DFT results

DFT (r2SCAN) predicts that a sheet of Zr2Se3Te [Cm] (1 layer) has a workfunction of 5.11 eV.
vdW-DF2 gives the (001) surface of Ta2VC3 [Immm] (18.6 Å film) a workfunction of 4.04 eV.
PBE+D3(BJ) predicts that a neutral V_Se center (site 2 of 7) in W4Se7Te [P3m1, no. 156] (36-site supercell, all Δμ = 0 relative to the elemental phases) has a defect formation enthalpy ΔHf of 3.11 eV.
DFT-PBE predicts that a sheet of InBiSb4Se6Te3 (remark: doubtful: it includes the strain energy of another functional's geometry) has an alloy formation energy referenced to the corresponding Bi2Sb4Se6Te3 and In2Sb4Se6Te3 sheets of 1.908 meV atom⁻¹.
DFT (LDA) predicts that a sheet of Bi2Sb2SeTe5 has a calculated maximum gap around the Fermi energy of 0.636 eV and a calculated occupied-unoccupied gap of 0.636 eV.
DFT-PBEsol gives PdNi(100) surface [C2/m, no. 12] (4.3 Å thick film) a density of states within about 0.2 eV of the Fermi energy of 1.723 states/eV per atom, a spin polarisation near the Fermi level of -76.92 % and a maximum atom-resolved spin moment of 0.892 Bohr magnetons.
DFT-PBEsol gives a sheet of TiVO4 a unit-cell edge length a of 2.915 angstrom, a unit-cell parameter b of 5.084 angstrom, an average nearest-neighbor distance of 1.940 angstrom, a vertical distance between the top and bottom atoms of 1.948 angstrom and a mean Ti–neighbor distance (6 nearest neighbors) of 1.959 angstrom.
DFT-PBE predicts that HfZr3N4 [Cmmm, no. 65] has a calculated VBM–CBM gap of 0.00 eV.
DFT (r2SCAN) gives Al6P3Sb2As [Pm, no. 6] a mean As–neighbor distance (4 nearest neighbors) of 2.496 angstrom and a mean Sb–neighbor distance (4 nearest neighbors) of 2.609 angstrom.
optB88-vdW gives the (11-20) surface of NiFe [P-6m2] (4.9 Å film) (remark: doubtful: it includes the strain energy of another functional's geometry) an E_surf of 2.72 J/m2.
PBE+D3 predicts that MgGeN2(11-20) surface [P3m1, no. 156] (8.0 Å thick film) has a CBM depth below vacuum of 4.01 eV.
revPBE+D3(BJ) gives a neutral O interstitial in Al [Fm-3m] (27-atom cell) a density of states within about 0.4 eV of the Fermi energy of 0.353 states/eV per atom.
AM05 predicts that the (110) surface of ZrNF [F-43m] (5.5 Å film) has an E_surf of 1.18 J/m2.
DFT-PBEsol predicts that ZrCd2(110) surface [I4/mmm, no. 139] (6.6 Å thick film) has a density of states within about 0.2 eV of the Fermi energy of 0.963 states/eV per atom.
DFT-PBE gives phenacite-type Ge3N4(0001) surface (4.7 Å thick film) an ionization potential of 6.11 eV.
HSEsol predicts that wolframite-type NiWO4(001) surface (4.9 Å thick film) (remark: not the ground state) has a maximum atom-resolved spin moment of 1.631 Bohr magnetons.
HSE06@PBE predicts that the (010) surface of Na2ZnGeO4 [C2/m] (4.5 Å film) has a calculated VBM–CBM gap of 2.50 eV.
HSEsol predicts that HgCd2S2Se(11-20) surface [P3m1, no. 156] (8.4 Å thick film) has an ionization potential of 6.34 eV.
hybrid DFT (HSE06) gives a neutral V_S center in a sheet of SnS2 (supercell of 36 atoms) an ionization potential of 6.24 eV.
DFT-PBEsol predicts that a (110) film of SrCd (~11 Å thick, outermost Sr replaced by Ca) has a calculated VBM–CBM gap of 0.00 eV.
DFT-PBEsol predicts that WMo3N2(100) surface [Imm2, no. 44] (8.4 Å thick film) has a workfunction of 4.11 eV.
DFT-PBEsol predicts that a sheet of tetragonal PbO (layer count 2) has an ionization potential of 4.19 eV.
vdW-DF-C09 predicts that 2H-MoSe2 [P63/mmc] has a calculated maximum gap around the Fermi energy of 0.845 eV and a calculated occupied-unoccupied gap of 0.845 eV. Experiment gives MoSe2 (P63/mmc) a band gap of 1.09 eV (2H, bulk).
r2SCAN+D3(BJ) gives P substituting for O in AlOCl [Pmmn] (1 in 8) a unit-cell edge length a of 3.131 angstrom, a unit-cell parameter b of 3.828 angstrom, a unit cell dimension c of 7.739 angstrom, an average distance from the dopant site to its 4 nearest neighbors of 2.381 angstrom and a volume change per atom of 5.733 %.